Computed values

Within DD-PBE0 on HSE06 geometries, a substitutional Ge impurity at the Zr site paired with an O vacancy in m-zirconium(IV) oxide (charge -1, spin 1/2, on the O site with 3 Zr at a mean 2.09 Å, about C1 symmetry, nucleus: Zr with 6 O at 2.04 to 2.28 Å, 2.89 Å from the atom with the most spin) (remark: the isotropic part lacks core polarization) is found to have an axial ⁹¹Zr hyperfine coupling b (A∥ = a + 2b) of -10.8 MHz.